| Crystal | Space group | Case | Functional | Remark | Result |
|---|---|---|---|---|---|
| Cl at the Σ9 (221)[1-10] symmetric tilt grain boundary in fcc Ir | - | substituting for Ir, 2.25 solute atoms per nm² | PBEsol with spin–orbit coupling + Landauer transport | the same calculation in r2SCAN missed its lab check on pure metals' clean boundaries; may not be converged | RA_doped − RA_clean 0.062 fΩ m²; specific resistance 0.734 fΩ m²; mean electron reflection probability 57.9 %; Landauer conductance per unit cross-sectional area 0.7888 ×10¹⁵ S/m² |
| elemental silicon | - | substitutional carbon neighboring interstitial hydrogen (C(Si)–H(i)), ground-state configuration in each charge state | DFT-HSE06 | - | ΔE^f (q = 0, hydrostatic, ΔV/V_0 = -1.5%) -98 meV; ΔE^f (q = 0, hydrostatic, ΔV/V_0 = +1.5%) 92 meV; E_f(ε) − E_f(0) for charge state q = 0, biaxial strain ε = -2% in the (001) plane, most favorable orientation -186 meV; E_f(ε) − E_f(0) for charge state q = 0, biaxial strain ε = +2% in the (001) plane, most favorable orientation 134 meV; strain-induced shift in formation energy for the lowest-energy defect orientation, uniaxial stress along [110], -1% strain, q = 0 -94 meV; strain-induced shift in formation energy for the lowest-energy defect orientation, uniaxial stress along [110], +1% strain, q = 0 -24 meV |
| the gas-phase dissociative ionization e⁻ + C2F5Cl → C2F5⁺ + Cl + 2 e⁻ | - | parent molecule: chloropentafluoroethane | B2GP-PLYP-D3(BJ)//ωB97X-D3(BJ) | this method's mean absolute error is over its lab check's limit | minimum energy thermochemically required for the reaction at 0 K 12.78 eV |
| monoclinic ZrO2 | P21/c | vacancy of O next to interstitial H, charge -1, on the O site with 4 Zr at 2.15 to 2.27 Å | DFT-r2SCAN | - | Bader atomic charge at a single Zr site (distance to defect centre: 3.3 Å) 2.63 e; Bader atomic charge at a single O site (distance to defect centre: 3.4 Å) -1.36 e; Bader atomic charge at a single O site (distance to defect centre: 3.7 Å) -1.36 e; mean QTAIM charge q(O) of 2 atoms 4.0 Å from the centre of the defect -1.30 e; Bader atomic charge at a single Zr site (distance to defect centre: 4.4 Å) 2.66 e |
| gas-phase addition reaction of RuO4 with CH3OH giving RuO2(OHCH2O)(OH) | - | - | ωB97X-D3(BJ) | - | Hirshfeld charge of Ru in the first reactant 1.07 e; H–C interatomic distance for the bond undergoing reaction in the second reactant 1.10 angstrom; Mayer bond order (MBO) of the reactive H–C bond in the second reactant 0.99 |
| wurtzite GaN with Be on 6.25% of the cation sites and compensating vacancies on 2.08% of the N sites | - | stress-free, one quasi-random Ga45Be3N47 cell, uniform polarization reversal through the layered hexagonal structure | HSE06 on r2SCAN+rVV10 geometries | - | theoretical band gap (at the transition state) 1.56 eV |
| a-SiO2 slab with 4.1 surface OH per nm² | - | reaction O-[C4H12NSi]* + HfCp(OMe)3 → O-Hf(C5H5)(OMe)2* + [C4H12NSi]OMe (HfCp(OMe)3 = (cyclopentadienyl)trimethoxohafnium) at a full inhibitor layer of bis(dimethylamino)dimethylsilane (bound by SiMe2(NMe2)2 + H* → SiC4H12N* + C2H7N; 2.1 per nm²), A = 1.45 nm², P = 10 Pa | transition-state theory on r2SCAN+rVV10 | not checked against measurements; an unconfirmed saddle; one patch of a glass that a learned potential made; the separated products may be too high; the slab has a lower form; with estimated vibrations | common logarithm of the net per-site reaction rate in s⁻¹ at 150 °C, competition from other reactions ignored -16.4; common logarithm of the net per-site reaction rate in s⁻¹ at 250 °C, competition from other reactions ignored -14.4; common logarithm of the net per-site reaction rate in s⁻¹ at 350 °C, competition from other reactions ignored -13.1 |
| gaseous trifluoroiodomethane (CF3I) | - | C atom (bonded to 3 F and I), gas phase, single molecule | r2SCAN+rVV10 | - | d_C-F 1.33 angstrom; d_C-I 2.16 angstrom |
| bare α-Al2O3(0001) | - | etch step *OH + *OH → *O + H2O(g) (H2O forming from OH and a neighbouring OH; once the site has reacted with 2 HBr), 1.37 nm² cell | RPBE//r2SCAN+rVV10 | not checked against measurements; the initial surface may have a lower form | ΔE for the reaction giving separated products 1.60 eV |
| gas-phase dissociation MoCl(PMe3)2 → Mo(PMe3)2 + Cl | - | - | B2GP-PLYP-D3(BJ)//ωB97X-D3(BJ) | not checked against measurements | dissociation energy at 0 K 5.06 eV |
| a-Al2SiO5 | - | reaction Al-O + H2O → Al-OH + H-O of one molecule with one Al-O bond, for a single typical 1.87 Å bond, target Al 5-fold coordinated by O, leaving O 4-fold by Al at 84°, 123° and 138° to the bond | PBE0-D3(BJ) on r2SCAN+rVV10 geometries | not checked against measurements; a learned potential made the glass; other bonds change too; the search is unsure in glasses with a metal | encounter complex energy relative to the infinitely separated molecule and glass -0.42 eV |
| the aqueous cleavage of the Si-Ge bond of Si(GeH3)(OH)2-GeH3 (a cluster model of SiGe) by water (helped by NH3) | - | 3 further explicit waters, etchant at 1 mol/L, an alternative to the lowest path found, associative path | PBE0-D3(BJ)/SMD//B3LYP-D4 | this method missed its lab check; ωB97M-V's barriers for Ge and SiGe are far above those from measured etch rates | Gibbs energy of activation at 25 °C taken as the largest increase from the reactants or any preceding minimum 56.5 kJ mol⁻¹ |